{"formula": "manganese disulfide", "sg": "P-3m1, trigonal", "case": "nanosheet, 2 monolayers", "xc": "HSE06", "net magnetization [μB per atom]": 1.0}
{"formula": "MoFe4", "sg": "I4/mmm, tetragonal", "case": "(001) surface, film 14.5 angstroms in thickness", "xc": "r2SCAN", "N(E) within ~0.2 eV of E_F [states/eV per atom]": 0.782, "electron spin polarization in an energy window around E_F [%]": -22.12, "maximum local spin moment [Bohr magnetons]": 3.222}